Calculated properties

With LDA, we obtain for tetragonal SnP a V/N of 21.2 Å^3/atom. With HISS, we obtain for MgBeGe2As4 (I-4) (fixed MgBeSi2As4 cell) a computed band-gap energy of 1.74 eV.